crystal; space group; method; volume per atom [A^3/atom]
orthorhombic SrPbMn2O6; No. 74; r²SCAN+U; 12.4
monoclinic Na4Cu2S3; No. 12; r2SCAN meta-GGA; 22.9